When an O atom (neighbours In at 2.08 Å (which has 5 O), In at 2.11 Å (5 O), In at 2.14 Å (6 O)) in InGaZnO₄ in the amorphous state (defect-free, quenched sample 4) is calculated with r2SCAN ΔSCF (remark: not checked against measurements; a learned potential made the glass), the oxygen 1s core-level binding energy minus its mean value in the film without defects is -0.60 eV.